Ce2ThO6 in Immm
functional: r2SCAN
mean Bader charge (Ce): 2.40 e
mean Bader charge (Th): 2.77 e
mean Bader charge (O): -1.26 e

TaI5Cl6 in P-1
functional: r²SCAN+rVV10
volume: 34 Å³ per atom